Computed values

## CsScS₂ (space group R3̄m, No. 166)
r²SCAN+rVV10 results
gap slope with pressure: -36.9 meV/GPa
theoretical gap slope with log volume: 1.96 eV
theoretical least direct gap slope with log volume: -0.16 eV
hydrostatic bulk modulus: 52.9 GPa